- clean Ru(0001), surface Ru atom (bonded to H and 9 Ru, and to C of the adsorbate; level with the adsorbate-free surface's top heavy atom; one of 4 alike) beside intact adsorbed Mo(C6H6)2, surface concentration Γ = 0.99 nm⁻²: PBEsol ΔSCF on r2SCAN+rVV10 geometries (remark: its lab check passed, but had no case like this; partly dissociated, with a bond stretched by over 18%; at best metastable, as a reacted form is lower) Ru 3d5/2 XPS peak position on a Fermi-referenced binding-energy scale calibrated with one measured line 279.69 eV, XPS chemical shift of Ru 3d5/2 from the substrate component -0.30 eV